Task: estimate the r2SCAN with HSE06 band edges result for a potassium interstitial (K_i) in GaAs (remark: a lower state may be missing).
Answer: highest thermodynamically stable charge state 1 e and lower end of the stable charge-state range 0.00 e

Task: estimate the r2SCAN with HSE06 band edges result for F on O's site in ZrO2 (space group Pca21) (on the 4a site with 3 Zr + 1 O neighbours at a mean 2.23 Å) (remark: a further charge may be stable; this method missed its lab check).
Answer: highest thermodynamically stable charge state 1 e and lower end of the stable charge-state range 0.00 e

Task: estimate the DFT-HSE06 result for a zinc interstitial (Zn_i) in α-SnO (space group P4/nmm) (remark: a further charge may be stable; a lower state may be missing; this method missed its lab check).
Answer: highest thermodynamically stable charge state 2 e and lower end of the stable charge-state range 0.00 e

Q: What does DFT-HSE06 give for an indium-on-tungsten substitution (In_W) in tungstenite (WS2) (space group P63/mmc) (remark: not checked against measurements)?
A: The highest thermodynamically stable charge state is 0.00 e and the lower end of the stable charge-state range is -2 e.

Task: estimate the r2SCAN with HSE06 band edges result for interstitial F in Si2ON2 (space group Cmc21) (remark: a lower state may be missing).
Answer: highest thermodynamically stable charge state 1 e and lower end of the stable charge-state range -1 e

Q: What does DFT-HSE06 give for a carbon interstitial (C_i) in alpha-As2Te3 (space group C2/m) (remark: a further charge may be stable; a charge may not be stable; a lower state may be missing; this method missed its lab check)?
A: The highest thermodynamically stable charge state is 4 e.

Q: What does DFT-HSE06 give for Sb on Ge's site in cristobalite-like GeSe2 (space group I-42d) (remark: this method missed its lab check)?
A: The highest thermodynamically stable charge state is 1 e and the lower end of the stable charge-state range is -1 e.

Q: What does DFT-HSE06 give for a hydrogen interstitial (H_i) in WO3 (space group P21/c) (remark: a lower state may be missing)?
A: The highest thermodynamically stable charge state is 1 e and the lower end of the stable charge-state range is 0.00 e.

Q: What does r2SCAN with HSE06 band edges give for a gallium-on-silicon substitution (Ga_Si) in alpha-quartz SiO2 (space group P3221) (remark: a further charge may be stable; this method missed its lab check)?
A: The highest thermodynamically stable charge state is 0.00 e and the lower end of the stable charge-state range is -1 e.

Task: estimate the DD-RSH-CAM result for a germanium-on-gallium substitution (Ge_Ga) in CuAu-ordered Ga0.5Al0.5As (space group P-4m2) (atomically ordered alloy) (remark: a lower state may be missing; a further charge may be stable; this method missed its lab check).
Answer: highest thermodynamically stable charge state 1 e and lower end of the stable charge-state range -1 e

Task: estimate the DD-RSH-CAM result for a tantalum-on-gallium substitution (Ta_Ga) in GaN (remark: a further charge may be stable).
Answer: highest thermodynamically stable charge state 2 e and lower end of the stable charge-state range 0.00 e

Q: What does DD-RSH-CAM give for an antimony-on-selenium substitution (Sb_Se) in wurtzite CdSe (remark: a further charge may be stable; this method missed its lab check)?
A: The highest thermodynamically stable charge state is 3 e and the lower end of the stable charge-state range is -1 e.

Task: estimate the r2SCAN with HSE06 band edges result for a bismuth-on-lead substitution (Bi_Pb) in tetragonal PbTiO3 (remark: a further charge may be stable; this method missed its lab check).
Answer: highest thermodynamically stable charge state 1 e and lower end of the stable charge-state range 0.00 e

Q: What does DD-RSH-CAM give for a germanium-on-hafnium substitution (Ge_Hf) in ordered Hf0.5Zr0.5O2 (space group P-1) (atomically ordered alloy) (remark: the carriers may be the host's own; a charge may not be stable)?
A: The highest thermodynamically stable charge state is 2 e.

Q: What does DD-RSH-CAM give for an iron-on-silicon substitution (Fe_Si) in 4H-SiC (space group P63mc) (at the 2b Wyckoff position with 4 C nearest neighbours, average distance 1.89 Å) (remark: this method missed its lab check)?
A: The highest thermodynamically stable charge state is 1 e.

Q: What does DD-RSH-CAM give for a germanium-on-cadmium substitution (Ge_Cd) in wurtzite CdS (remark: a further charge may be stable)?
A: The highest thermodynamically stable charge state is 2 e and the lower end of the stable charge-state range is 0.00 e.

Q: What does DFT-HSE06 give for a boron interstitial (B_i) in ordered Sc0.125Al0.875N (space group Cm) (atomically ordered alloy) (remark: a lower state may be missing; this method missed its lab check)?
A: The highest thermodynamically stable charge state is 3 e and the lower end of the stable charge-state range is -3 e.

Task: estimate the r2SCAN+rVV10 with HSE06 band edges result for a phosphorus interstitial (P_i) in InSb (remark: a lower state may be missing; this method missed its lab check).
Answer: highest thermodynamically stable charge state 1 e and lower end of the stable charge-state range 0.00 e

Task: estimate the DFT-HSE06 result for a rhenium-on-germanium substitution (Re_Ge) in alpha-GeTe (space group R3m) (remark: a charge may not be stable; this method missed its lab check).
Answer: highest thermodynamically stable charge state 2 e

Task: estimate the r2SCAN+rVV10 with HSE06 band edges result for a magnesium-on-aluminum substitution (Mg_Al) in AlSb (remark: this method missed its lab check).
Answer: highest thermodynamically stable charge state 0.00 e and lower end of the stable charge-state range -1 e

Task: estimate the DFT-HSE06 result for a platinum-on-gallium substitution (Pt_Ga) in monoclinic Ga2O3 (4i lattice site, nearest-neighbour shell of 6 O atoms, mean separation 2.00 Å) (remark: a charge may not be stable; a lower state may be missing; the carriers may be the host's own; a further charge may be stable).
Answer: highest thermodynamically stable charge state 2 e

Q: What does DD-RSH-CAM give for a calcium-on-gallium substitution (Ca_Ga) in ZnInGaO4 (space group R3m) (remark: a lower state may be missing; the carriers may be the host's own; a charge may not be stable; a further charge may be stable; this method missed its lab check)?
A: The highest thermodynamically stable charge state is 1 e.

Q: What does DD-RSH-CAM give for an antimony-on-aluminum substitution (Sb_Al) in ordered Ga0.125Al0.875N (space group Cm) (ordered alloy, Wyckoff position 4b, coordinated by 4 N at an average distance of 1.89 Å) (remark: a further charge may be stable)?
A: The highest thermodynamically stable charge state is 2 e and the lower end of the stable charge-state range is -2 e.

Task: estimate the r2SCAN with HSE06 band edges result for a beryllium-on-aluminum substitution (Be_Al) in AlN (remark: a further charge may be stable; this method missed its lab check).
Answer: highest thermodynamically stable charge state 0.00 e and lower end of the stable charge-state range -1 e